bare rutile-phase TiO₂(110) slab, ligand transfer O* + Hacac → O-H* + acac*, which hands acac to a top Ti atom (originally bonded to 5 O), 1.15 nm² cell / ωB97M-V//r2SCAN+rVV10 (remark: not checked against measurements; sensitive to the slab's thickness) / adsorption energy before reaction (negative if bound) -1.78 eV / reaction energy (from the separated reactants to the product) -2.40 eV
α-cristobalite SiO₂(101) slab with 4.9 single Si–OH groups per square nanometer of surface, reaction O-Zr(C5H5)(NMe2)2* + H → O-Zr(C5H5)(NMe2)(NMeCH2)* + H2 (hydrogen abstraction by a radical; following O-H* + ZrCp(NMe2)3 → O-Zr(C5H5)(NMe2)2* + HNMe2; the grafted Zr is bonded to one O of the surface), 1.63 nm² cell / RPBE//r2SCAN+rVV10 (remark: not checked against measurements) / activation barrier (from the adsorbed state) -0.03 eV / transition-state energy (relative to the separated reactants) 0.02 eV / reverse barrier (from the adsorbed products) 0.80 eV / overall barrier (largest rise from any state to a later one, desorption included) 0.04 eV
vacuum-separated ZrO₂ (011) slab containing 8 cation layers and constructed from the monoclinic structure (space group P21/c), with 1 × (3 O replaced by 2 N) on each face per 38 Å² cell / LDA on r2SCAN+rVV10 geometries (remark: not checked against measurements) / surface energy (mean of both faces, relative to the crystal and free NH3 and H2O at 0 K) 3.78 J/m² / energy relative to the bulk monoclinic (P21/c) phase and free NH3 and H2O at 0 K 1119.6 meV per cation / energy change from the bare film (per 3 O replaced by 2 N, taking up NH3 and giving off H2O, negative if favorable) 4.957 eV / magnitude of the difference between its faces' vacuum levels 0.00 eV
reaction Ru(CH2CHCH2)2(cod)* + O* → Ru(CH2CHCH2)(CH2CCH2)(cod)* + OH* on Ru(0001), cod: 1,5-cyclooctadiene / harmonic transition-state theory on r2SCAN+rVV10//rev-vdW-DF2 (remark: the same calculation in rev-vdW-DF2 missed its lab check on barriers) / log10 of the forward rate constant in s⁻¹ (200 °C, per site at unit coverages) -0.7 / log10 of the forward rate constant in s⁻¹ (300 °C, per site at unit coverages) 1.7 / log10 of the forward rate constant in s⁻¹ (400 °C, per site at unit coverages) 3.5
interstitial C at the coincidence interface of C54 TiSi2(001) with Si-terminated 3C-SiC(111), one solute atom per 0.59 nm², matched at 3:7 surface cells, rotated by 10.7°, SiC strained by 1.6% and 1%, with a the shortest axis and c the longest / RPBE (remark: the same calculation in r2SCAN missed its lab check; an idealized interface, with no sites tried inside the SiC; includes a transfer of charge that parted faces wouldn't have) / Rice-Wang change in the work of separation per solute atom (negative if embrittling) (solute on the SiC fracture surface) 0.42 eV
the gas-phase dissociative electron attachment e⁻ + Si(SiH3)F → Si(SiH3) + F⁻ / B2GP-PLYP-D3(BJ)//ωB97X-D3(BJ) (remark: not checked against measurements) / thermochemical threshold energy at 0 K 2.56 eV
amorphous In-Ga oxide (In:Ga = 1:5), H that isn't a hydroxyl's at interstitial H (charge 0; with a neutral H atom or a hole on O) / r2SCAN (remark: not checked against measurements; a learned potential made the glass; such forms are almost never the stable ones; most sites aren't minima in HSE06) / isotropic ¹H hyperfine coupling (mean over 5 sites) 1233 MHz / isotropic ¹H hyperfine coupling (lowest of 5 sites) 1114 MHz / isotropic ¹H hyperfine coupling (highest of 5 sites) 1324 MHz / scatter (1σ) of the isotropic ¹H hyperfine coupling (over 5 sites) 81 MHz
Zr3Al (space group Pm-3m), Al vacancy / RPBE (remark: the same calculation in r2SCAN missed its lab check on diffusion in compounds) / effective formation energy (stoichiometric crystal at 300 °C) 2.15 eV
wurtzite AlN with Sc on 8.33% of the cation sites, (0001) film at +2% biaxial strain, one quasi-random Al44Sc4N48 cell, single domain / r2SCAN+rVV10 (remark: not checked against measurements) / elastic constant C11 347 GPa / elastic constant C12 119 GPa / elastic constant C13 114 GPa / elastic constant C33 274 GPa / elastic constant C44 125 GPa
decomposition of the MoO adsorbate to Mo and O adatoms on molybdenum (111) / rev-vdW-DF2 / Mo-O distance in the transition state (breaking bond) 3.62 Å / magnitude of the transition state's imaginary frequency (rigid slab) 109 cm-1 / net Bader charge on the adsorbate in the transition state -0.99 e / zero-point correction to the forward barrier -0.01 eV
S substituting for Co at the Σ5 (310)[001] symmetric tilt grain boundary in fluorite CoSi2, substituting for Co 0.2 Å from the boundary plane, one solute atom per 0.89 nm² / r2SCAN (remark: not checked against measurements; the solute has traded sites with a host atom; the solute relaxes over 1 Å off that site) / segregation energy from a substitutional site in bulk CoSi2 (negative if bound) -0.82 eV
amorphous In-Ga-Zn-O (In:Ga:Zn = 2:1:1), O atom (bonded to 2 In and 1 Ga; to 2 In and 2 Ga without the defect; 3.48 Å from the defect) at interstitial H (charge +1; as a hydroxyl; nearest metals In at 2.7 Å, In at 2.7 Å, In at 2.8 Å, In at 3.2 Å and Ga at 3.4 Å) / HSE06 on r2SCAN geometries (remark: such values missed their lab check; a learned potential made the glass; the sign means little, as η is near 1) / quadrupole coupling C_Q of ¹⁷O 4.08 MHz
Al–Mo pair (neutral atoms, isolated), lowest electronic state found, spin-unrestricted / scalar-relativistic r2SCAN / net number of unpaired spins (1.2 Å apart) 3 / net number of unpaired spins (1.3 Å apart) 3 / net number of unpaired spins (1.4 Å apart) 3 / net number of unpaired spins (1.5 Å apart) 3 / net number of unpaired spins (1.6 Å apart) 3 / net number of unpaired spins (1.8 Å apart) 3
the gas-phase reaction CoCl2(PMe3) → CoCl2 + PMe3 / CCSD(T)//PBE0-D3(BJ) (remark: a ground state's spin is unsure) / bond dissociation enthalpy at 298 K 122.7 kJ/mol
CH2CNH adsorbed on Si-terminated NiSi2(111) / rev-vdW-DF2 / zero-point energy change on adsorption 0.09 eV / net Bader charge on the adsorbate -1.83 e / work function change on adsorption (one adsorbate per 1.15 nm²) -0.44 eV / highest harmonic wavenumber of the adsorbate 3378 cm-1
gas-phase reaction TeHPh → Te + C6H6 / r2SCAN-D4//PBE0-D3(BJ) (remark: not checked against measurements; the products need a change of spin) / activation enthalpy at 298 K (one step) 116.5 kJ/mol